Calculated properties

When bare AlN(10-10) is calculated with HSE06 ΔSCF on r²SCAN+rVV10 geometries (remark: its lab check passed, but had no case like this; its calibration, in a metal, may not carry over), the interior Al 2p3/2 XPS peak position (ca. 4 Å deep) on a vacuum-referenced binding-energy scale calibrated with one measured line is 77.40 eV.

When a surface Al atom (bonded to 5 O; 1.5 Å below the adsorbate-free surface's top heavy atom) beside reacted SiI4 (split into I3Si (on Al and O) and I (on Al)) on clean α-Al2O3(0001) (coverage 0.73 per nm²) is calculated with r²SCAN ΔSCF on r²SCAN+rVV10 geometries (remark: its lab check passed, but had no case like this; its calibration, in a metal, may not carry over; other products may be lower), the Al 2p3/2 BE (vs. E_vac of the adsorbate-free surface, one-point calibration to experiment) is 79.06 eV.

We ran RPBE ΔSCF on r²SCAN+rVV10 geometries on a surface Al atom (bonded to 6 Ru and 4 Al, and to Ga of the adsorbate; 0.1 Å below the adsorbate-free surface's top heavy atom) beside intact adsorbed GaMe3 on pristine RuAl(110) (coverage 1.00 per nm²) (remark: its lab check passed, but had no case like this; its calibration, in a metal, may not carry over; at best metastable, as a reacted form is lower) and found that its Al 2p3/2 XPS peak position on a Fermi-referenced binding-energy scale calibrated with one measured line is 71.87 eV.

When a surface Al atom (bonded to 6 Ni and 4 Al, and to Br of the adsorbate; level with the adsorbate-free surface's top heavy atom) beside reacted HBr (split into Br (on Al and Ni) and H (on Ni)) on pristine NiAl(110) (coverage 1.08 per nm²) is calculated with PBEsol ΔSCF on r²SCAN+rVV10 geometries (remark: its lab check passed, but had no case like this; its calibration, in a metal, may not carry over; other products may be lower), the Al 2p3/2 XPS peak position on a Fermi-referenced binding-energy scale calibrated with one measured line is 72.86 eV.